DFT results

When AlAsSiO (space group P4/nmm) is calculated with HSE06, the formation enthalpy is -0.95 eV/atom.
When Ca2HfOS3 (space group Immm) is calculated with LAK, the electron effective mass is 0.51 m_e.
We ran HISS on BaCa3Ge8 (space group R32) (-4.5% [0001] uniaxial strain) and found that its strain energy is 15.52 meV per atom and its uniaxial stress (+ tensile, − compressive) is -4.623 GPa.
When CsRb2Bi (space group Fm-3m) is calculated with HSE06, the formation enthalpy is -0.39 eV/atom.
We ran WC on LuNbO4 (space group F-43m) and found that its B0 is 72 GPa.
When CrMo (space group Fd-3m) (with the lattice vectors of VMo) is calculated with OFR2, the maximum site-projected spin moment is 0.002 μB.
When PS2 (space group C2) is calculated with HSE06+D3(BJ), the computed bandgap energy is 2.67 eV.
When CaZn2AlSi (space group I-4m2) is calculated with GGA-PBEsol, the room-temperature resistivity is 10.7 μΩ·cm.
We ran r²SCAN+SOC on Mg4RhAu (space group P4/mmm) and found that its density of states within about 0.2 eV of the Fermi energy is 0.248 states/eV per atom.
We ran r²SCAN on Sn2BO3Br (space group P321) and found that its calculated density is 4.576 g/cm³, its average nearest-neighbour interatomic distance is 1.902 Å, its lattice constant a is 4.876 Å, its cell parameter along the c axis is 6.628 Å and its mean distance between the tin site and the 3 closest atoms is 2.233 Å.
We ran r²SCAN on In4Sb3Bi (space group P-43m) (+3% isotropic strain within the (001) plane) and found that its lowest zone-center optical phonon frequency (negative if imaginary) is 34.24 cm⁻¹.
When Ti2S2SeTe (space group P3m1) is calculated with rVV10, the formation enthalpy is -1.14 eV/atom.